DFT results

[rev-vdW-DF2] CpHf(NMe2)3/Mo(110) (clean surface), non-dissociative adsorption, θ = 0.89 nm⁻² (remark: partly dissociated, with a bond stretched by over 18%): min. d(Hf–Mo), adsorbate Hf to surface Mo = 3.04 angstrom